DFT results

* Rh(CH2CHCH2)(CO)2 adsorbed on Rh(211): r²SCAN+rVV10//rev-vdW-DF2 (remark: the same calculation in rev-vdW-DF2 missed its lab check on binding energies; the slab's lower magnetic state isn't used) harmonic free energy of adsorption at 10 Pa and 200 °C -3.51 eV, harmonic free energy of adsorption at 10 Pa and 300 °C -3.22 eV, harmonic free energy of adsorption at 10 Pa and 400 °C -2.93 eV
* adsorbed SiI₄ on Si-terminated Mo₃Si(110): rev-vdW-DF2 (remark: this method missed its lab check on binding energies; some starts fell apart, so it may be short-lived) harmonic free energy of adsorption at 10 Pa and 200 °C -1.21 eV, harmonic free energy of adsorption at 10 Pa and 300 °C -0.94 eV, harmonic free energy of adsorption at 10 Pa and 400 °C -0.67 eV
* HCl adsorbed on the Al/Sc-terminated Al₃Sc(111) surface: optB88-vdW//rev-vdW-DF2 (remark: the same calculation in rev-vdW-DF2 missed its lab check on binding energies; some starts fell apart, so it may be short-lived) harmonic free energy of adsorption at 10 Pa and 200 °C 0.54 eV, harmonic free energy of adsorption at 10 Pa and 300 °C 0.72 eV, harmonic free energy of adsorption at 10 Pa and 400 °C 0.90 eV
* Al(EtCp)I2 adsorbed on Al/Co-terminated CoAl(110): r²SCAN+rVV10//rev-vdW-DF2 (remark: the same calculation in rev-vdW-DF2 missed its lab check on binding energies; a bond is so stretched that an adsorbate may be little more than its pieces; some starts fell apart, so it may be short-lived; the slab's lower magnetic state isn't used) harmonic free energy of adsorption at 10 Pa and 200 °C -3.11 eV, harmonic free energy of adsorption at 10 Pa and 300 °C -2.79 eV, harmonic free energy of adsorption at 10 Pa and 400 °C -2.47 eV
* CpH adsorbed on Sc/Si-terminated ScSi(010) (axes c < a < b): r²SCAN+rVV10//rev-vdW-DF2 (remark: the same calculation in rev-vdW-DF2 missed its lab check on binding energies) harmonic free energy of adsorption at 10 Pa and 200 °C -0.29 eV, harmonic free energy of adsorption at 10 Pa and 300 °C -0.03 eV, harmonic free energy of adsorption at 10 Pa and 400 °C 0.23 eV
* atomic F adsorbed on Ni/Si-terminated NiSi(010) (axes b < a < c): r²SCAN+rVV10//rev-vdW-DF2 (remark: the same calculation in rev-vdW-DF2 missed its lab check on binding energies) harmonic free energy of adsorption at 10 Pa and 200 °C -4.44 eV, harmonic free energy of adsorption at 10 Pa and 300 °C -4.23 eV, harmonic free energy of adsorption at 10 Pa and 400 °C -4.02 eV
* ring fragment cyclo[CH₂CH₂CH₂CH₂CH₂] adsorbed on the Si-terminated NiSi₂(111) facet: r²SCAN+rVV10//rev-vdW-DF2 (remark: the same calculation in rev-vdW-DF2 missed its lab check on binding energies) harmonic free energy of adsorption at 10 Pa and 200 °C 0.74 eV, harmonic free energy of adsorption at 10 Pa and 300 °C 0.97 eV, harmonic free energy of adsorption at 10 Pa and 400 °C 1.20 eV
* Co(iPr-amd)2 adsorbed on Si-terminated CoSi2(111), iPr-amd: N,N'-diisopropylacetamidinate: optB88-vdW//rev-vdW-DF2 (remark: the same calculation in rev-vdW-DF2 missed its lab check on binding energies) harmonic free energy of adsorption at 10 Pa and 200 °C -1.01 eV, harmonic free energy of adsorption at 10 Pa and 300 °C -0.64 eV, harmonic free energy of adsorption at 10 Pa and 400 °C -0.26 eV